Simulation summary

formula & system & theory & remark & κ_lat at 300 K with boundary scattering (L = 20 nm) [W/m-K] & κ_lat at 300 K with boundary scattering (L = 100 nm) [W/m-K] & κ_lat at 300 K with boundary scattering (L = 1000 nm) [W/m-K] \\
\hline
beta-N₄Si₃ & platinum incorporated on the silicon sublattice (Pt_Si), 1E20 defects/cm3 of charge -4, Pt relaxes away from the ideal site, no phonon scattering by carriers, direction-averaged & r2SCAN + T-matrix and Boltzmann transport & this method missed its lab check on dopants that give free carriers; the defect's scattering is probably a little low; this method makes the pure crystal's conductivity far too high & 13.8 & 21.5 & 28.5 \\